PBEsol run on Mg2SeS (P4/mmm, #123) finished: formation energy referenced to the Fm-3m phases of MgS and MgSe = 23.63 meV atom⁻¹
CHGNet 0.3.0 (machine-learned potential) run on Mg4Se3S (Pm-3m, #221) finished: formation energy referenced to the Fm-3m phases of MgS and MgSe = 9.209 meV atom⁻¹